Computed values

Formula, Case, Functional, Remark, Result
HfO2 (010) [Pbca] deposited on bcc Ta (100), -, r2SCAN+rVV10, this method missed its lab check, out-of-plane ε∞ of the film 4.88
"chalcopyrite ZnSnSb2 (110) on a tetragonal HgCdTe2 (112) [zincblende (110)] substrate, fit 4", -, HSE, not checked against measurements, valence band offset ΔEv (positive if lower in the substrate) 0.45 eV; conduction band offset ΔEc (positive if lower in the substrate) 0.36 eV
"Te in place of Si at the interface of NiSi2(111) on Si(111), type B", 1.95×10¹⁴ per cm², r²SCAN, an idealized interface; this method failed its lab check, interfacial segregation energy (Si bulk reference) -1.24 eV; dopant energy at the interface relative to that in bulk NiSi2 -2.01 eV; partition energy ΔE_part (NiSi2 − Si) 0.78 eV; ΔΦBn (doped − undoped) -0.49 eV
AlB2-type YSi2 (10-10) deposited on cubic Bi4Si3O12 (110), -, r2SCAN+rVV10, this method failed a lab check: work of separation, work of separation (WoS) 1.13 J m⁻²
Mg2La contact to AlN (0001), -, r²SCAN, -, interfacial energy per unit area (γ_int) 1.36 J m⁻²
P42/mnm TaO2(100) on F-43m BN(110), -, r2SCAN+rVV10, -, shortest nearest-neighbour distance across the interface 1.48 Å; potential step due to the interface dipole -1.06 eV
PtSn on CdS(10-10), -, r²SCAN, -, interfacial energy per unit area (γ_int) 0.82 J m⁻²
R-3m Pt3Te4(0001) on Pmmn Cu3Sn(001), -, r2SCAN+rVV10, -, work of separation (WoS) 0.75 J m⁻²; shortest nearest-neighbour distance across the interface 2.76 Å; contact potential difference V_CPD 0.15 eV